Calculated properties

According to PBE+rVV10L, Sn₃S₂Se₄ (space group Cm, no. 8) has a mh* (harmonic average over directions) of 0.462 m0.
At the PBE+D3(BJ) level, a 2D sheet of WSSe (space group R3m, no. 160) (N = 2 layers) shows a mh* (harmonic average over directions) of 0.987 m0.
At the PBE+D3(BJ) level, In₆Te₂Se₃S (space group Cm, no. 8) shows a mh* (harmonic average over directions) of 0.150 m0.
According to DFT (LDA), ordered SrCl₁.₅I₀.₅ (space group P6̄m2, no. 187) has a mh* (harmonic average over directions) of 1.823 m0 and a maximum zone-centre phonon frequency ω_max of the modelled cell of 277.2 cm^-1.
At the DFT (LDA) level, In₂Ga₄P₂SbAs₃ (space group P1, no. 1) (remark: doubtful: the gap is so narrow that the bands may be inverted) shows a mh* (harmonic average over directions) of 0.054 m0.
According to DFT (r2SCAN), Al7InP4As2Sb2 (space group Cm) has a mh* (harmonic average over directions) of 0.278 m0.
At the DFT (r2SCAN) level, SnGeS₂Se₂ (space group P2₁/m, no. 11) (remark: doubtful) shows a mh* (harmonic average over directions) of 0.624 m0.
At the DFT (PBE) level, Cd₂Zn₂SnGeO₈ (space group Pmm2, no. 25) (remark: doubtful) shows a mh* (harmonic average over directions) of 3.595 m0.
According to AM05, Na5Li3O4 (space group P-43m) (remark: doubtful) has a mh* (harmonic average over directions) of 1.579 m0.
According to PBE+D3(BJ), ordered Zn₀.₂₅Cd₀.₇₅Se (space group I4̄2m, no. 121) has a mh* (harmonic average over directions) of 0.228 m0.
At the PBE+D3(BJ) level, ZnCdGeSiO₆ (space group R3, no. 146) (remark: doubtful) shows a mh* (harmonic average over directions) of 2.425 m0.
According to PBE+D3(BJ), InGa₃Se₂S₂ (space group P3m1, no. 156) has a mh* (harmonic average over directions) of 0.290 m0 and a ΔH_mix relative to In₂SeS (P6̄m2) and Ga₂SeS (P6̄m2) of 21.08 meV atom⁻¹.
According to vdW-DF-cx, Sn5S7Se3 (space group Cm) has a mh* (harmonic average over directions) of 0.543 m0.
At the SCAN level, BaPbMoWO₈ (space group I4̄, no. 82) shows a mh* (harmonic average over directions) of 2.841 m0 and a ΔH_mix relative to Pb₂MoWO₈ (I4̄) and Ba₂MoWO₈ (I4̄) of 8.938 meV atom⁻¹.
At the PBEsol+D3(BJ) level, ordered CdTe₀.₅S₀.₅ (space group P4̄m2, no. 115) shows a mh* (harmonic average over directions) of 0.184 m0, a Hill-averaged shear modulus GH of 13.33 GPa, a polycrystalline Young's modulus (Hill) of 36.92 GPa, a ΔH_mix relative to CdTe (F4̄3m) and CdS (F4̄3m) of 34.61 meV atom⁻¹, a Poisson's ratio (Voigt–Reuss–Hill average) of 0.385 and a polycrystalline longitudinal sound velocity of 3.583 km s⁻¹.
According to DFT (PBEsol), Ba₂CaZr₃O₉ (space group Amm2, no. 38) (remark: doubtful) has a mh* (harmonic average over directions) of 1.293 m0.